## Mg2VO3 (P-3m1), at 300 K
r2SCAN+U results
κL along a in a single 100 nm grain: 24 W/(m K)
b-axis κph within one 100 nm crystallite: 24 W/(m K)
lattice thermal conductivity along the c axis within a single 100 nm grain: 13 W/(m K)